We ran r2SCAN+rVV10 on a surface Ti atom (bonded to 5 O, and to Cl of the adsorbate; 0.7 Å below the adsorbate-free surface's top heavy atom; one of 2 alike) beside intact adsorbed TaCl5 on bare anatase TiO2(101) (coverage 0.86 per nm²) and found that its d_min(Ti–O) is 1.82 Å, its longest Ti–O bond length is 2.08 Å and its Ti–Cl bond length to the adsorbate is 2.62 Å.